First-principles data

When the reaction Al(CH3CH(CH2)CH3)2* → Al(CH3CH(CH2)CH3)* + CH3CH(CH2)CH3* on Al-terminated Ni2Al3(10-11) is calculated with optB88-vdW//rev-vdW-DF2 (remark: this method puts whole depositions too far uphill), the surface reaction energy ΔE, each adsorbate in its own cell is -0.69 eV. When the reaction Rh(EtCp)* → Rh(cyclo[C(CHCH3)CHCHCHCH])* + H* on Rh(100) is calculated with RPBE//rev-vdW-DF2 (remark: this method puts whole depositions too far uphill; an adsorbate's ring lies on the surface, and has nearly left its metal), the surface reaction energy ΔE, each adsorbate in its own cell is 0.17 eV. When the Zr(CH3)Br3* → ZrBr3* + CH3* step on Al-terminated D0₂₃ ZrAl3(110) is calculated with rev-vdW-DF2 (remark: this method puts whole depositions too far uphill), the surface reaction energy ΔE, each adsorbate in its own cell is 0.43 eV. When the etch step *RuBr + *Br → RuBr2(g) (the Ru is an adatom, and takes Br from the terrace) on RuAl(110) with 1.0 Br per nm² on its terrace (1.00 nm² cell) is calculated with RPBE//r2SCAN+rVV10 (remark: not checked against measurements; its electronic state is in doubt; r2SCAN+rVV10's magnetism here may be an artefact; the open-shell product is less sure), the reaction energy including product desorption is 3.85 eV and the desorption energy of the gaseous reaction product is 3.55 eV. We ran r2SCAN+rVV10//rev-vdW-DF2 on cyclo[CCCH2CH2CCCHCH]* + * → cyclo[CCCH2CHCCCHCH]* + H* over Ir(100) (remark: not checked against measurements) and found that its surface reaction energy ΔE, each adsorbate in its own cell is -0.20 eV. When the reaction Al-O + HBr → Al-Br + H-O of one molecule with one Al-O bond in glassy Al2SiO5 (one representative bond, d(Al–O) = 1.81 Å, forming ∠Al–O–Al = 110° and 115°, attacked Al bound to 4 O, leaving O to 3 Al) is calculated with r2SCAN+rVV10 (remark: this method missed its lab check on reaction energies; a learned potential made the glass; other bonds change too; the search is unsure in glasses with a metal; the attacked bond doesn't fully break; the search may have missed a lower form), the net reaction energy E_rxn (reference: molecule in vacuum and empty glass matrix, negative values favorable) is 0.93 eV. When the etch step (*Ge)GeH3 → *GeH + GeH2(g) (GeH2 leaving; once the site has reacted with 2 H2) on (111)-oriented germanium in which every top surface atom carries one H atom (1.25 nm² surface cell) is calculated with HSE06-D3(BJ)//r2SCAN+rVV10 with a CCSD(T) cluster correction (remark: r2SCAN+rVV10 missed its lab check on desorption; may include the relief of strain in an etched pit), the ΔE_rxn (to separated products) is 1.86 eV. When bond scission in WCl6* giving WCl5* + Cl* on Si-terminated tetragonal WSi2(112) after adsorption of an additional 14.5 Si atoms nm⁻² (surface cell area 1.24 nm²) is calculated with r2SCAN+rVV10//rev-vdW-DF2 (remark: this method puts whole depositions too far uphill; the layer rearranges into a lower form than its reference; an adsorbed state may be short-lived; the surface itself rearranges; the search may have missed a lower arrangement of the layer), the surface reaction energy ΔE, each adsorbate in its own cell is -1.75 eV.